Simulation summary

## Mg3Rh3Ge (R-3m)
r²SCAN results
remark: the crystal is unstable
energy to give off solid Mg: 0.02 eV per Mg atom